Computed values

According to PET-OMat-S (machine-learned potential), Y4As3N (Pm-3m) (remark: doubtful: the cell and its end members may not have kept one structure) has an energy of mixing from YN and YAs in the Fm-3m structure of 292.1 meV/atom.